Calculated properties

Crystal; Symmetry; Case; Functional; Remark; Result; experiment
TiSiO4; F-43m, No. 216; -; r²SCAN; doubtful; mean electron mass 3.78 m_e; -
MnP-type PtSi; -; (001)-oriented surface, t_film = 11.8 Å; LDA; -; work function 4.83 eV; PtSi (Pnma): work function 4.97 eV
ordered Si0.25Ge0.75O2; C2, No. 5; neutral V_O (site 3 of 4), supercell size: 24 atoms, reference: pure elements; SevenNet-l3i5 (machine-learned potential); -; defect formation energy 3.15 eV; -
AuCuSn2; P-3m1; -; PET-OMat-S (machine-learned potential); -; bulk modulus 74 GPa; -